Simulation summary

| Compound | Space group | System | Theory | Remark | Result |
|---|---|---|---|---|---|
| C | Fd-3m | Sc on C's site, charge 0, spin 1/2, about Cs symmetry, nucleus: C with 4 C at 1.52 to 1.55 Å, 2.25 Å from the atom with the most spin, mean of 2 alike | DD-PBE0 on HSE06 geometries | - | A_iso(¹³C) 20.9 MHz; b(¹³C) (where A∥ = a + 2b) 2.82 MHz; local spin population from Voronoi analysis 0.022 electrons |
| clean (101) face of TiO2 in the anatase structure | - | Al atom (bonded to 2 C and Cl, and to O of the surface) of intact adsorbed AlMe2Cl, coverage = 0.86/nm2 | PBEsol ΔSCF on r²SCAN+rVV10 geometries | not checked against measurements | Al 2p3/2 CLS (reference: Al bonded to 2 C and Cl in AlMe2Cl gas) -2.14 eV |
| interstitial O atom beneath the ZrSi2(021) surface with Si termination | - | axes c < a < b, the most weakly bound atom of an adsorbed layer of 4.9 O atoms/nm² (3 per cell), with the others left on the surface, most stable site up to 2.58 Å deep | BEEF-vdW on rescaled rev-vdW-DF2 geometries | the same calculation in rev-vdW-DF2 missed its lab check on pure metals | ΔE vs. O(ads) 1.17 eV |
| amorphous GaZnO_x (Ga/Zn = 1/5) | - | O atom (bonded to 4 Zn; 3.64 Å from the defect) at interstitial H (charge +1; as a hydroxyl; nearest metals Zn at 2.4 Å, Zn at 2.4 Å, Zn at 2.5 Å, Zn at 2.6 Å and Zn at 2.8 Å) | DFT (r2SCAN) | such values missed their lab check; a learned potential made the glass; includes a lasting rearrangement of the glass | ¹⁷O quadrupolar coupling constant C_Q 1.48 MHz; quadrupolar asymmetry parameter η_Q 0.69 |
| short-circuited CoSi2/o-Hf0.5Zr0.5O2/CoSi2 heterostructure (polar Pca2_1 phase, Si-terminated electrodes, all layers (001)-oriented) | - | 8 cation planes thick, ordered alloy, fluorite-type CoSi2 strained to fit the film, abrupt single-domain model, polarization counted from cubic fluorite, with 1/2 F added for each outermost cation at its top interface, at the top electrode | PBEsol with a finer k-mesh on r²SCAN+rVV10 geometries | the same calculation in r2SCAN+rVV10 missed its lab check; the electrode is strained by up to 5.1%; an electrode reconstructed; includes any change in the interface's bonding | Δφ_Bn on switching P from pointing toward the electrode to pointing away from it -0.01 eV |
| luzonite-type Ga3AlAs4 | - | O_As, alloy with ordered site occupancies | DD-RSH-CAM | - | d_NN(O–Al) at q = +1 1.83 Å; displacement of O from the lattice site in charge state +1 0.48 Å; d_NN(O–Al) at q = -1 1.72 Å; displacement of O from the lattice site in charge state -1 0.89 Å |
| decomposition of AlH(CH3)2* to AlH(CH3)* + CH3* on amidinate-covered Al/Ni-terminated NiAl(110) at 1.2 iPr-amd/nm² | - | 1.64 nm² cell, iPr-amd: N,N'-diisopropylacetamidinate | harmonic transition-state theory on rev-vdW-DF2 | this method missed its lab check on clean surfaces' barriers | base-10 logarithm of the forward reaction rate constant in s⁻¹ at 200 °C 7.3; base-10 logarithm of the forward reaction rate constant in s⁻¹ at 300 °C 8.1; base-10 logarithm of the forward reaction rate constant in s⁻¹ at 400 °C 8.7; log10 of the reverse rate constant in s⁻¹ at 300 °C, per site at unit coverages 10.6; log10 of the reactive sticking probability at 300 °C, assuming no blocking by the layer 0.0 |
| hafnium oxide (HfO2) | Pca21 | (La_Hf + La_Hf) complex, charge -1, spin 1/2, about C1 symmetry, nucleus: O with 3 Hf at 2.07 to 2.14 Å, 2.68 Å from the atom with the most spin | hybrid DFT (HSE06) | this charge is never the stable one; the defect's images may have set the spin's place; the electron may be partly the host's own | principal component of A(¹⁷O) with the smallest absolute value 0.23 MHz; principal component of A(¹⁷O) with the second-largest magnitude 0.40 MHz; oxygen-17 hyperfine interaction tensor eigenvalue farthest from zero -17.0 MHz; core-polarization contribution to the ¹⁷O isotropic hyperfine coupling constant 4.76 MHz |
| AlCl3* → AlCl2* + Cl* on Rh-precovered Al/Rh-terminated RhAl(110) (15.8 Rh/nm²) | - | A = 1.01 nm² | RPBE//rev-vdW-DF2 | - | transition-state energy referenced to the vapor-phase reactant -0.99 eV |
| hydrogenated silicon-rich silicon nitride (SRN, a-SiN:H, H atomic fraction 13%) represented by Si52N56H16 | - | reaction Si-Si + NH3 → Si-NH2 + H-Si of one molecule with one Si-Si bond, at one 2.43 Å bond picked for a low transition state, with the attacked Si bonded to 3 N and 1 Si, and the leaving Si to 1 H, 2 N and 1 Si at angles of 106°, 110° and 117° to the bond, with the molecule beside it, before it reacts | r²SCAN+rVV10 | the glass is a bond-switching model | attacked-Si Bader charge 2.23 e; leaving Si Bader charge 2.25 e; partial charge (Bader) on the molecule's N -1.27 e; Bader charge of the transferred hydrogen 0.42 e |
| OH* on Ir(211) at an EtCp precoverage of 1.6 nm⁻² | - | A = 1.82 nm² | rev-vdW-DF2 | this method missed its lab check on clean surfaces | formation energy w.r.t. H2O(g) + H2(g) -0.61 eV |
| interstitial O near the interface of SiO2 on the polar faces of GaN | - | 0.2 Å into the GaN from interface 1, the Ga face, (0001), of GaN against SiO2, bonded to 4 Ga at charge +2, bonded to 3 Ga at charge -2 | hybrid DFT (HSE06) | one site in one model | total spin moment in charge state 0 0.00 μ_B; shortest bond length of the O atom, to N, charge state 0 1.491 Å; net atomic charge on the O atom from IAO population analysis, charge state 0 -0.49 e |
| the reaction Zn(C2H5)* + PtF6* → Zn(C2H5)F* + PtF5* on Pt(111) | - | - | harmonic transition-state theory on rev-vdW-DF2 | this method missed its lab check on barriers; the path may rise further; only an estimate, as no saddle converged; further bonds break past the saddle | log10 of the reverse rate constant in s⁻¹ at 300 °C, per site at unit coverages 7.3 |
| reaction Mo((CH3)3CN)2(N(CH3)2)2* → Mo((CH3)3CN)2(CH3NCH2)(N(CH3)2)* + H* on Mo/Si-terminated tetragonal MoSi2(110) | - | - | rev-vdW-DF2 | this method missed its lab check | transition-state energy relative to the adsorbed reactant 0.38 eV; transition-state energy referenced to the vapor-phase reactant -2.81 eV |
| amorphous oxide with a metal composition of In:Ga:Zn = 2:3:1 | - | In atom (bonded to 6 O; 2.62 Å from the defect) at an O vacancy (charge 0; the missing O was bonded to 2 In, 1 Ga and 1 Zn; nearest metals Zn at 1.6 Å, Ga at 1.7 Å, In at 2.4 Å, In at 2.6 Å and In at 3.5 Å) | HSE06 on r²SCAN geometries | such values missed their lab check, which had only other elements; a learned potential made the glass | ¹¹⁵In nuclear quadrupole coupling constant (C_Q) 186 MHz |
| α-Al2O3(0001) surface without adsorbates | - | band of the antisymmetric deformation of CH3 bonded to Si (mixed with the umbrella of CH3 bonded to N; antisymmetric deformation of CH3 bonded to N; 5 modes per cell) at the reacting site after the step SiMe2(NMe2)2 → SiMe2(NMe2)* + NMe2*, simulation cell of 1.4 nm² | r²SCAN+rVV10 | such values missed their lab check in r2SCAN+rVV10; other bonds also changed, which the equation doesn't show; the product may have lower forms | harmonic vibrational frequency (intensity-weighted average) 1449 cm⁻¹; harmonic wavenumber after deuteration (H → D) 1057 cm⁻¹ |
| adsorbate-free (111) surface of CoSi2 with Si/Co/Si as its top three atomic layers | - | surface Co atom (bonded to 6 Si, and to Cl and W of the adsorbate; 0.5 Å below the adsorbate-free surface's top heavy atom) beside reacted WOCl4 (split into Cl2OW (on Co and Si), Cl (on Si) and Cl (on Co and Si)), coverage = 0.91/nm2 | PBEsol ΔSCF on r²SCAN+rVV10 geometries | its lab check passed, but had no case like this; other products may be lower | Co 2p3/2 core-level shift with respect to the substrate line -0.29 eV |
| the reaction Co(CO)3(NO)* → Co(CO)2(NO)* + CO* on Co/Si-terminated CoSi(100) precovered with 5.1 CH3 per nm² | - | 1.17 nm² cell | harmonic transition-state theory on rev-vdW-DF2 | this method missed its lab check on clean surfaces' barriers; the barrier may be too high, as the path starts above the reactants' lowest state; the layer rearranges into a higher form than its reference, and a lower one may exist; any barrier to entering the layer is left out; may be too fast, as any rise to the separated fragments isn't counted | log10 of the reactive sticking probability at 300 °C, assuming no blocking by the layer 0.0 |
| gas-phase dissociation Zr(OMe)4(PH3)⁻ → Zr(OMe)3(PH3)⁻ (as loosely held pieces) + OCH3 | - | - | ωB97M-V//ωB97X-D3(BJ) | not checked against measurements; the ion is at best metastable | dissociation energy D_0 4.03 eV |
| W_Ga + F near the interface of amorphous HfO2 on amorphous InGaZnO4 | - | z = 2.8 Å into amorphous InGaZnO4, with z = 0 at interface 1 | DFT (r2SCAN) | one site in one model; a lower state of another sort isn't counted; its depth differs with its charge; not checked against measurements | reaction energy of passivation with F2 as the atomic reservoir, E_F at midgap of amorphous InGaZnO4 (negative if exothermic) -2.41 eV; reaction energy of passivation by HF with release of 1/2 H2, Fermi level at midgap of amorphous InGaZnO4 (negative = exothermic) 0.41 eV |
| wurtzite GaN | P63mc | Ca on Ga's site next to Cd on Ga's site, charge +1, spin 3/2, about C1 symmetry, nucleus: N with 3 Ga at 1.96 to 1.98 Å and 1 Ca at 2.26 Å, with the most spin | hybrid DFT (HSE06) | a state with opposed spins is lower; the ground state is unsure | isotropic hyperfine parameter A_iso of ¹⁴N 9.25 MHz; axial part b of the ¹⁴N hyperfine interaction (A∥ = a_iso + 2b) 11.8 MHz; ¹⁴N quadrupole coupling constant e²qQ/h 3.93 MHz; electric field gradient asymmetry parameter 0.05; local spin population from Voronoi analysis 0.753 electrons; local s-channel spin population (PAW-sphere projection) 0.020 electrons |
| (110) NiF2 surface | - | ligand transfer F* + AlCl(CH3)2 → Cl* + AlF(CH3)2, which hands Cl to a top Ni atom (originally bonded to 5 F), cell area 1.20 nm² | rev-vdW-DF2//r²SCAN+rVV10 | not checked against measurements; the ligand ends on another atom | net reaction energy including product desorption, relative to the separated reactants -0.70 eV |
| Pca2₁ Hf0.5Zr0.5O2 with an uncompensated oxygen-vacancy concentration of 1.56% of the O sublattice | - | (111) thin film, in-plane biaxial strain -2%, one Hf16Zr16O63 quasirandom supercell, homogeneous ferroelectric switching with the path passing through the tetragonal polymorph | HSE06 on r²SCAN+rVV10 geometries | - | computed energy band gap (at the transition state) 2.35 eV |
| amorphous InZnO_x (In/Zn = 2/1) | - | Zn atom (neighbours O at 1.89, 2.06 and 2.08 Å; H at 1.74 Å; nearest metal Zn at 2.94 Å; 1.74 Å from the defect) at an O vacancy holding two H (charge +2; as one H on metal and a hydroxyl; the missing O was bonded to 1 In and 2 Zn; nearest metals Zn at 1.7 Å, In at 2.1 Å, Zn at 2.5 Å, In at 3.4 Å and In at 3.5 Å) | DFT (r2SCAN) | not checked against measurements; a learned potential made the glass; without the cell's charged background, about 0.2 eV higher per unit of positive charge; with the core hole its sign may differ | Zn 1s BE shift (initial state only) vs. mean Zn BE of the defect-free film 1.12 eV; Zn 1s binding energy shift without final-state effects, relative to the same atom in the absence of the defect 0.87 eV |